Ba$_{3}$As (R$\bar{3}$m, #166) / r2SCAN+rVV10 / mean Bader basin volume (Ba) 58.6 Å³ / mean Bader basin volume (As) 48.1 Å³
SrIr$_{4}$In$_{8}$ (I4/mmm, #139) / r²SCAN / quadrupole coupling size (Ir) 215 MHz / highest NQR line (Ir) 108 MHz
SrBi$_{2}$OsO$_{8}$ (Cmmm, #65) / r2SCAN shifted to the HSE06 gap / direct absorption at 589 nm 23 per μm
Hf$_{4}$FeSi (P4/mcc, #124) / r2SCAN + spin-orbit coupling / orbital moments (spins along c, Hf) -0.014 μB / orbital moments (spins along a, Hf) -0.028 μB / orbital moments (spins along a, Fe) 0.027 μB
Pd2AuSn4 (C2/m) / r²SCAN / field gradient Vzz (Au) -11.4 ×10²¹ V/m² / field gradient's asymmetry (Au) 0.80
LaCoPN (P4/nmm, #129) / r2SCAN + spin-orbit coupling / orbital moments (spins along c, Co) 0.021 μB / orbital moments (spins along a, Co) 0.009 μB
MnNiPt$_{6}$ (P4/mmm, #123) / r²SCAN / field gradient Vzz (Mn) -0.69 ×10²¹ V/m² / field gradient's asymmetry (Mn) 0.73 / quadrupole coupling size (Mn) 5.47 MHz / highest NQR line (Mn) 1.52 MHz / field gradient Vzz (Ni) -7.99 ×10²¹ V/m² / field gradient's asymmetry (Ni) 0.05
Ag$_{3}$Cr(PO$_{4}$)$_{2}$ (C2/m, #12) / r2SCAN + spin-orbit coupling / orbital moments (spins along [0.05 0 1], Cr) -0.027 μB / orbital moments (spins along [1 −0.64 0.04], Cr) -0.026 μB